Calculated properties

1. La₂InGaO₆ (space group R3̄): GGA-PBEsol (remark: doubtful: the cell and its end members may not have kept one structure) mixing energy relative to LaGaO₃ and LaInO₃ in the R3̄c structure 9.937 meV/atom